DFT results

In experiments on Ti2O3 (R-3c), the shear modulus is 94.5 GPa and the Poisson's ratio is 0.303 (α-Al2O3 type, 300 K, Hill average of single-crystal constants, ultrasonic pulse). HSE06+D3 gives corundum-type Ti2O3 a modulus of elasticity in shear (isotropic) of 89.3 GPa, a Young's modulus of a randomly oriented polycrystal of 235 GPa, an isotropic Poisson's ratio of 0.316, a C11 of 353 GPa, a C12 of 146 GPa and a C13 of 154 GPa.

BEEF-vdW predicts that Ta2AlC MAX phase (space group P63/mmc) (remark: the same as without the splitting, since it is a metal in BEEF-vdW) has a highest zone-centre mode frequency (LO/TO splitting included) of 658 cm⁻¹.